Calculated properties

According to G0W0@ωB97X-D3(BJ)//ωB97X-D3(BJ), gaseous WHF (name: fluorohydridotungsten) (remark: not checked against measurements) has an ionisation energy of occupied level 7, counted from the highest, degenerate levels grouped of 15.0 eV, an ionisation energy of occupied level 8, counted from the highest, degenerate levels grouped of 15.6 eV and an ionisation energy of occupied level 9, counted from the highest, degenerate levels grouped of 35.5 eV.

According to G0W0@ωB97X-D3(BJ)//ωB97X-D3(BJ), gaseous TiH2Cl2 (name: dichlorodihydridotitanium) (remark: not checked against measurements) has an ionisation energy of occupied level 7, counted from the highest, degenerate levels grouped of 13.9 eV and an ionisation energy of occupied level 8, counted from the highest, degenerate levels grouped of 24.9 eV.

At the G0W0@ωB97X-D3(BJ)//ωB97X-D3(BJ) level, gaseous RhF4 (name: rhodium tetrafluoride) (remark: not checked against measurements) shows an ionisation energy of occupied level 7, counted from the highest, degenerate levels grouped of 15.7 eV, an ionisation energy of occupied level 8, counted from the highest, degenerate levels grouped of 16.1 eV, an ionisation energy of occupied level 9, counted from the highest, degenerate levels grouped of 16.2 eV, an ionisation energy of occupied level 10, counted from the highest, degenerate levels grouped of 16.5 eV, an ionisation energy of occupied level 11, counted from the highest, degenerate levels grouped of 17.7 eV and an ionisation energy of occupied level 12, counted from the highest, degenerate levels grouped of 18.1 eV.

At the G0W0@ωB97X-D3(BJ)//ωB97X-D3(BJ) level, gaseous C2F (name: fluoroethynyl radical) (remark: not checked against measurements) shows an ionisation energy of occupied level 7, counted from the highest, degenerate levels grouped of 19.9 eV, an ionisation energy of occupied level 8, counted from the highest, degenerate levels grouped of 22.6 eV, an ionisation energy of occupied level 9, counted from the highest, degenerate levels grouped of 25.1 eV and an ionisation energy of occupied level 10, counted from the highest, degenerate levels grouped of 25.9 eV.

According to G0W0@ωB97X-D3(BJ)//ωB97X-D3(BJ), gaseous AlF(OH) (name: fluoro(hydroxo)aluminium) (remark: not checked against measurements) has an ionisation energy of occupied level 7, counted from the highest, degenerate levels grouped of 17.9 eV, an ionisation energy of occupied level 8, counted from the highest, degenerate levels grouped of 31.0 eV and an ionisation energy of occupied level 9, counted from the highest, degenerate levels grouped of 35.8 eV.

According to G0W0@ωB97X-D3(BJ)//ωB97X-D3(BJ), gaseous CrO2H(NMe2) (name: (dimethylamido)hydridodioxochromium) (remark: not checked against measurements) has an ionisation energy of occupied level 7, counted from the highest, degenerate levels grouped of 13.3 eV, an ionisation energy of occupied level 8, counted from the highest, degenerate levels grouped of 13.6 eV, an ionisation energy of occupied level 9, counted from the highest, degenerate levels grouped of 14.3 eV, an ionisation energy of occupied level 10, counted from the highest, degenerate levels grouped of 14.3 eV, an ionisation energy of occupied level 11, counted from the highest, degenerate levels grouped of 14.9 eV and an ionisation energy of occupied level 12, counted from the highest, degenerate levels grouped of 16.4 eV.

According to G0W0@ωB97X-D3(BJ)//ωB97X-D3(BJ), gaseous Rh(NMe2) (name: (dimethylamido)rhodium) (remark: not checked against measurements) has an ionisation energy of occupied level 7, counted from the highest, degenerate levels grouped of 8.5 eV, an ionisation energy of occupied level 8, counted from the highest, degenerate levels grouped of 9.9 eV, an ionisation energy of occupied level 9, counted from the highest, degenerate levels grouped of 11.4 eV, an ionisation energy of occupied level 10, counted from the highest, degenerate levels grouped of 12.0 eV, an ionisation energy of occupied level 11, counted from the highest, degenerate levels grouped of 12.9 eV and an ionisation energy of occupied level 12, counted from the highest, degenerate levels grouped of 13.6 eV.